Task: estimate the HSE06+D3 result for ZnGa<sub>2</sub>S<sub>4</sub> (P-3m1, No. 164).
Answer: total magnetic moment per atom 0.00 Bohr magnetons per atom

Q: What does r2SCAN give for SrLuCuSe<sub>3</sub> (Cmcm, No. 63)?
A: The total magnetic moment per atom is 0.00 Bohr magnetons per atom.

Task: estimate the r2SCAN result for Y4GaGe3 (Pmm2).
Answer: total magnetic moment per atom 0.00 Bohr magnetons per atom

Task: estimate the HSE06 result for Ga3BN4 (Cm).
Answer: total magnetic moment per atom 0.00 Bohr magnetons per atom

Q: What does r2SCAN give for Al<sub>4</sub>Sb<sub>3</sub>As (I-42m, No. 121)?
A: The total magnetic moment per atom is 0.00 Bohr magnetons per atom.

Q: What does r2SCAN+rVV10 give for AlPO<sub>4</sub> (I-4, No. 82)?
A: The total magnetic moment per atom is 0.00 Bohr magnetons per atom.

Task: estimate the r2SCAN result for Ru3Al2B2 (Cmmm).
Answer: total magnetic moment per atom 0.00 Bohr magnetons per atom

Q: What does r2SCAN give for TbGa<sub>3</sub> (P6<sub>3</sub>/mmc, No. 194) (remark: 4f moments left out)?
A: The total magnetic moment per atom is 0.00 Bohr magnetons per atom.